Al1 Cu1 Ti1 Zn1 [Pmmm], on the lattice of TiAuZnAl by PET-OMat-S (machine-learned potential) → lowest optical phonon frequency at Γ (imaginary shown as negative) 93.36 1/cm
Ba1 Br1 P1 Sr1 [R3m] by GGA-PBEsol → lowest optical phonon frequency at Γ (imaginary shown as negative) 62.56 1/cm, mean high-frequency relative permittivity 5.813, directionally averaged lattice thermal conductivity κ_L at room temperature 1.471 W m⁻¹ K⁻¹, lattice thermal conductivity perpendicular to the c axis at room temperature 1.790 W m⁻¹ K⁻¹, phonon thermal conductivity along the c-axis at room temperature 0.833 W m⁻¹ K⁻¹, orientation-averaged phonon thermal conductivity at room temperature for isotopically pure material 1.479 W m⁻¹ K⁻¹
As2 Nb1 [P6₄22] by HSE06 hybrid DFT → lowest optical phonon frequency at Γ (imaginary shown as negative) 85.58 1/cm
Br2 Cl1 Si1 [C2/m], at 0.5 GPa by BEEF-vdW → lowest optical phonon frequency at Γ (imaginary shown as negative) 18.79 1/cm
ordered Ga₀.₇₅Al₀.₂₅P₀.₅Sb₀.₅ [Cmm2], +1.5% uniaxial strain along [001] by GGA-PBEsol → lowest optical phonon frequency at Γ (imaginary shown as negative) 60.32 1/cm
Ba1 Bi1 I1 Sr1 [R3m] by HISS → lowest optical phonon frequency at Γ (imaginary shown as negative) 45.81 1/cm
N [P6₃/mmc], at 1 GPa by rVV10 → lowest optical phonon frequency at Γ (imaginary shown as negative) -72.40 1/cm
Cs2 Ge1 P2 [Ibam] by HSE06 hybrid DFT → lowest optical phonon frequency at Γ (imaginary shown as negative) 35.96 1/cm
Ag4 Ge1 Zn2 [Cmmm] by GGA-PBEsol → lowest optical phonon frequency at Γ (imaginary shown as negative) 52.56 1/cm
H4 La2 S2 Sr1 [I4/mmm], on the lattice of SrAc2S2H4 by SevenNet-0 (machine-learned potential) → lowest optical phonon frequency at Γ (imaginary shown as negative) 45.85 1/cm
ordered Zn₀.₂₅Cd₀.₇₅Te [P3m1] by PET-OMAD-S+D3(BJ) (machine-learned potential) → lowest optical phonon frequency at Γ (imaginary shown as negative) 22.58 1/cm
high-temperature tetragonal NbPO₅, -0.8% biaxial strain in the (100) plane by SevenNet-0+D3(BJ) (machine-learned potential) → lowest optical phonon frequency at Γ (imaginary shown as negative) -67.27 1/cm
Cd1 Sc2 Se4 [P4̄2m], on the lattice of CdGa2Se4 by r2SCAN meta-GGA → lowest optical phonon frequency at Γ (imaginary shown as negative) 36.67 1/cm, mean high-frequency relative permittivity 6.357, long-wavelength index of refraction (isotropic average) 2.521, extraordinary minus ordinary refractive index 0.007
Cu1 Nb7 [P4/mmm] by r2SCAN meta-GGA → lowest optical phonon frequency at Γ (imaginary shown as negative) 88.44 1/cm
VPt3 [Pm-3m], +3% uniaxial strain along [001] by GGA-PBEsol → lowest optical phonon frequency at Γ (imaginary shown as negative) 97.39 1/cm
Bi1 Pd4 Sn1 [F4̄3m], on the lattice of Ag4SnBi by HISS → lowest optical phonon frequency at Γ (imaginary shown as negative) -80.43 1/cm
Hf1 Te6 Ti1 Zr1 [P312] by HSE06+D3(BJ) → lowest optical phonon frequency at Γ (imaginary shown as negative) 71.68 1/cm
CaMgZnAl [F-43m], at 3 GPa by GGA-PBEsol → lowest optical phonon frequency at Γ (imaginary shown as negative) 129.9 1/cm
Cd3 N2 [P3̄m1], on the lattice of Ca3N2 by r2SCAN meta-GGA → lowest optical phonon frequency at Γ (imaginary shown as negative) -140.1 1/cm
HfSeTe [P3m1], +2% biaxial strain in the (0001) plane by rVV10 → lowest optical phonon frequency at Γ (imaginary shown as negative) 75.56 1/cm
CuAu-ordered In₀.₅Ga₀.₅Sb [P4̄m2] by r2SCAN meta-GGA → lowest optical phonon frequency at Γ (imaginary shown as negative) 48.17 1/cm, directionally averaged lattice thermal conductivity κ_L at room temperature 15.25 W m⁻¹ K⁻¹, lattice thermal conductivity perpendicular to the c axis at room temperature 15.68 W m⁻¹ K⁻¹, phonon thermal conductivity along the c-axis at room temperature 14.40 W m⁻¹ K⁻¹, orientation-averaged phonon thermal conductivity at room temperature for isotopically pure material 15.42 W m⁻¹ K⁻¹ [lab value: In0.5Ga0.5Sb (alloy, F-43m): thermal conductivity 0.053 W/(cm K), or 5.3 W/(m K) (polycrystal, 300 K)]
Ag1 Bi1 S1 Te1 [R3m] by r2SCAN meta-GGA → lowest optical phonon frequency at Γ (imaginary shown as negative) 54.87 1/cm
Ba2PbF6 [Immm] by optB88-vdW → lowest optical phonon frequency at Γ (imaginary shown as negative) 58.75 1/cm
Al1 Nb1 O4 [F4̄3m], at 8 GPa by DFT-LDA → lowest optical phonon frequency at Γ (imaginary shown as negative) -152.4 1/cm, mean high-frequency relative permittivity 2.337, long-wavelength index of refraction (isotropic average) 1.529, extraordinary minus ordinary refractive index 0.000